pristine Pt(111), reaction [C6H15O3Si]* + Hf(NMe2)4 → NMe2* + [C6H15O3Si]Hf(NMe2)3* (Hf(NMe2)4 = tetrakis(dimethylamido)hafnium) at a full inhibitor layer of trimethoxy(propyl)silane (bound by Si(nPr)(OMe)3 → SiC6H15O3* + ½ H2; 1.8 per nm²), 1.67 nm² surface unit cell by r²SCAN+rVV10 (remark: an unconfirmed saddle) -> partial charge of the reacting Pt atom at the transition state from Bader analysis 0.06 e, partial charge of the reacting O atom at the transition state from Bader analysis -1.40 e, partial charge of the reacting Hf atom at the transition state from Bader analysis 2.45 e, partial charge of the reacting N atom at the transition state from Bader analysis -1.10 e